Computed values

formula  symmetry  functional  remark  result  lab value
MgC<sub>2</sub>S<sub>2</sub>O<sub>6</sub>F<sub>6</sub>  R-3  HSE06 hybrid DFT  -  optical permittivity ε<sub>opt</sub> 2.08; refraction index 1.44; linear birefringence 0.011; sub-bandgap reflectance 0.033; electronic polarizability 13.5 Å³ per formula unit  -
Bi6FeNb3O18  P1  HSE06 hybrid DFT  -  optical permittivity ε<sub>opt</sub> 5.54; refraction index 2.35; linear birefringence 0.075; sub-bandgap reflectance 0.163; electronic polarizability 55.1 Å³ per formula unit  -
TlZnAsO<sub>4</sub>  P2<sub>1</sub>  r2SCAN meta-GGA  -  optical permittivity ε<sub>opt</sub> 3.54; ε<sub>ionic</sub> 9.26; refraction index 1.88; linear birefringence 0.007; sub-bandgap reflectance 0.094; electronic polarizability 12.3 Å³ per formula unit  -
α-Na<sub>2</sub>B<sub>12</sub>H<sub>12</sub>  -  r2SCAN meta-GGA  -  optical permittivity ε<sub>opt</sub> 2.69; ε<sub>ionic</sub> 1.75; refraction index 1.64; linear birefringence 0.032; sub-bandgap reflectance 0.059; electronic polarizability 22.0 Å³ per formula unit  -
Ca<sub>4</sub>PrO(BO<sub>3</sub>)<sub>3</sub>  Cm  HSE06 hybrid DFT  -  optical permittivity ε<sub>opt</sub> 2.91; refraction index 1.71; linear birefringence 0.033; sub-bandgap reflectance 0.068; electronic polarizability 21.4 Å³ per formula unit  -
Na<sub>2</sub>W<sub>2</sub>O<sub>7</sub>  Cmc2<sub>1</sub>  r2SCAN meta-GGA  -  optical permittivity ε<sub>opt</sub> 4.30; ε<sub>ionic</sub> 89.4; refraction index 2.07; linear birefringence 0.270; sub-bandgap reflectance 0.122; electronic polarizability 17.3 Å³ per formula unit  -
Sr<sub>3</sub>GeO<sub>5</sub>  P-43m  HSE06 hybrid DFT  -  optical permittivity ε<sub>opt</sub> 3.07; refraction index 1.75; linear birefringence 0.000; sub-bandgap reflectance 0.075; electronic polarizability 14.5 Å³ per formula unit  -
CuP<sub>3</sub>O<sub>9</sub>  Cc  HSE06 hybrid DFT  -  optical permittivity ε<sub>opt</sub> 3.74; refraction index 1.93; linear birefringence 0.164; sub-bandgap reflectance 0.101; electronic polarizability 17.4 Å³ per formula unit  -
KAsF<sub>6</sub>  R-3  r2SCAN meta-GGA  -  optical permittivity ε<sub>opt</sub> 1.97; ε<sub>ionic</sub> 3.21; refraction index 1.40; linear birefringence 0.012; sub-bandgap reflectance 0.028; electronic polarizability 6.42 Å³ per formula unit  -
Ba<sub>5</sub>SrO<sub>6</sub>  C2/m  r2SCAN meta-GGA  -  optical permittivity ε<sub>opt</sub> 3.84; ε<sub>ionic</sub> 44.1; refraction index 1.96; linear birefringence 0.000; sub-bandgap reflectance 0.105; electronic polarizability 28.7 Å³ per formula unit  -
CuIn2AsS2  I-4m2  HSE06 hybrid DFT  -  optical permittivity ε<sub>opt</sub> 8.56; refraction index 2.93; linear birefringence 0.012; sub-bandgap reflectance 0.241; electronic polarizability 24.1 Å³ per formula unit  -
BaGaAlS4  P4/nbm  HSE06 hybrid DFT  -  optical permittivity ε<sub>opt</sub> 4.28; refraction index 2.07; linear birefringence 0.125; sub-bandgap reflectance 0.121; electronic polarizability 22.2 Å³ per formula unit  -
KMnCl<sub>3</sub>  Pnma  HSE06 hybrid DFT  -  optical permittivity ε<sub>opt</sub> 2.95; refraction index 1.72; linear birefringence 0.006; sub-bandgap reflectance 0.070; electronic polarizability 11.7 Å³ per formula unit  -
In<sub>2</sub>CrF<sub>6</sub>  P-1  r2SCAN+U and HSE06  -  optical permittivity ε<sub>opt</sub> 3.02; ε<sub>ionic</sub> 6.96; refraction index 1.74; linear birefringence 0.198; sub-bandgap reflectance 0.072; electronic polarizability 12.1 Å³ per formula unit  -
CaVSi2O6  C2/c  r2SCAN+U and HSE06  -  optical permittivity ε<sub>opt</sub> 3.07; ε<sub>ionic</sub> 4.84; refraction index 1.75; linear birefringence 0.044; sub-bandgap reflectance 0.075; electronic polarizability 11.0 Å³ per formula unit  -
C<sub>12</sub>H<sub>10</sub>MnN<sub>2</sub>O<sub>6</sub>  C2/c  HSE06 hybrid DFT  -  optical permittivity ε<sub>opt</sub> 3.06; refraction index 1.75; linear birefringence 0.312; sub-bandgap reflectance 0.074; electronic polarizability 27.3 Å³ per formula unit  -
Mn<sub>3</sub>(PO<sub>4</sub>)<sub>2</sub>  P2<sub>1</sub>/c  r2SCAN+U and HSE06  -  optical permittivity ε<sub>opt</sub> 2.91; ε<sub>ionic</sub> 7.32; refraction index 1.71; linear birefringence 0.021; sub-bandgap reflectance 0.068; electronic polarizability 14.6 Å³ per formula unit  -
BiCrO<sub>3</sub>  Pnma  r2SCAN+U and HSE06  -  optical permittivity ε<sub>opt</sub> 6.53; ε<sub>ionic</sub> 89.5; refraction index 2.55; linear birefringence 0.037; sub-bandgap reflectance 0.191; electronic polarizability 9.02 Å³ per formula unit  -
Mg<sub>2</sub>TaN<sub>3</sub>  C2/m  HSE06 hybrid DFT  -  optical permittivity ε<sub>opt</sub> 6.83; refraction index 2.61; linear birefringence 0.319; sub-bandgap reflectance 0.199; electronic polarizability 9.83 Å³ per formula unit  -
SrCl<sub>2</sub>·6H<sub>2</sub>O  P321  HSE06 hybrid DFT  -  optical permittivity ε<sub>opt</sub> 2.32; refraction index 1.52; linear birefringence 0.053; sub-bandgap reflectance 0.043; electronic polarizability 15.8 Å³ per formula unit  refractive index 1.5364 (at 589 nm)
NH<sub>4</sub>BeF<sub>3</sub>  P2<sub>1</sub>/c  r2SCAN and r2SCAN+rVV10  has imaginary modes  optical permittivity ε<sub>opt</sub> 1.88; ε<sub>ionic</sub> 3.28; refraction index 1.37; linear birefringence 0.012; sub-bandgap reflectance 0.024; electronic polarizability 4.27 Å³ per formula unit  NH4BeF3 (phase not stated): refractive index 1.34 (at 589 nm)
NaTl<sub>3</sub>Cu<sub>4</sub>Te<sub>2</sub>O<sub>12</sub>  C2/m  HSE06 hybrid DFT  -  optical permittivity ε<sub>opt</sub> 4.54; refraction index 2.13; linear birefringence 0.180; sub-bandgap reflectance 0.131; electronic polarizability 39.9 Å³ per formula unit  -
PtS<sub>2</sub>  R-3m  r2SCAN and r2SCAN+rVV10  -  optical permittivity ε<sub>opt</sub> 12.8; ε<sub>ionic</sub> 1.05; refraction index 3.58; linear birefringence 1.179; sub-bandgap reflectance 0.318; electronic polarizability 11.0 Å³ per formula unit  -
SrErCuS<sub>3</sub>  Cmcm  r2SCAN meta-GGA  -  optical permittivity ε<sub>opt</sub> 6.00; ε<sub>ionic</sub> 8.48; refraction index 2.45; linear birefringence 0.174; sub-bandgap reflectance 0.176; electronic polarizability 19.2 Å³ per formula unit  -